Simulation summary

[r2SCAN] TaSi2 in P6222, hexagonal, vacancy-mediated migration of iridium, on Ta's site, paired with a vacancy of Ta: Bader charge on Ir at the saddle point = -1.23 e, Ir magnetic moment at the saddle point = 0.01 μ_B, relaxation volume ΔV_rel at the transition state = -0.1 Å^3, shortest Ir-Si interatomic distance at the saddle point = 2.54 Å, shortest Ir-Ta interatomic distance at the saddle point = 3.15 Å
[r2SCAN on r2SCAN+rVV10 geometries] Ir(111) slab with a p(2×2) array of O adatoms in threefold fcc positions (¼ monolayer), surface Ir atom (bonded to O and 9 Ir, and to Cl of the adsorbate; 1.2 Å below the adsorbate-free surface's top heavy atom) beside reacted MoOCl4 (split into Cl3MoO (on Ir and O) and Cl (on Ir)), coverage 0.98 per nm² (remark: other products may be lower): ground-state QTAIM charge of Ir = 0.29 e, Bader charge on core-ionised Ir, counting the hole's positive charge = 0.13 e
[r2SCAN] amorphous La2Si2O7 with one added Ir atom, charge -1, mean over cells' lowest sites (remark: a learned potential made the glass): QB(Ir) = -0.43 e, total spin magnetic moment = 0.0 μ_B
[r2SCAN] WC in P-6m2, hexagonal, vacancy-mediated migration of iridium, on W's site, paired with a vacancy of W: iridium Bader net charge in the minimum-energy state = 0.32 e, magnetic moment of the iridium atom in the minimum-energy configuration = 0 μ_B, defect-induced volume change upon relaxation, lowest-energy state = -3.3 Å^3, minimum Ir-C distance in the ground state = 2.20 Å
[r2SCAN] MoSi2 in I4/mmm, tetragonal, Ir_Si defect: net Bader charge of iridium = -1.24 e, local magnetic moment on Ir = 0 μ_B, V_rel = 5.7 Å^3, nearest Ir–Si separation = 2.48 Å, nearest Ir–Mo separation = 2.58 Å
[r2SCAN] amorphous Ga2O3 with one added Ir atom, charge +2, mean over cells' lowest sites (remark: a learned potential made the glass; charge or spin leaves the guest in some cells): QB(Ir) = 1.16 e, total spin magnetic moment = 1 μ_B
[r2SCAN] ZrC in Fm-3m, Ir on Zr's site: net Bader charge of iridium = 0.42 e, local magnetic moment on Ir = 0 μ_B, V_rel = -6.6 Å^3, nearest Ir–C separation = 2.34 Å